DFT results

Q: What does DFT (LDA) give for Ba2ClH3 (space group P-3m1, #164)?
A: The shear modulus (Hill average) is 21.15 GPa, the Young's modulus (Hill average) is 53.95 GPa, the elastic constant C11 is 80.84 GPa, the elastic constant C12 is 28.25 GPa and the elastic constant C13 is 25.35 GPa.

Task: estimate the DFT-PBEsol result for F2LaLu3N2Se2 (space group Cm, #8) (-1% biaxial strain in the (010) plane).
Answer: static dielectric constant 15.2